We ran r2SCAN+D3(BJ)-ATM on a neutral missing C atom (Va_C) (next to 6 Ti) in Ti3VSi2C2 [P3m1] (calculated in a cell of 32 atoms) and found that its mean density of states in a window of roughly ±0.4 eV centred on EF is 0.522 states/eV per atom.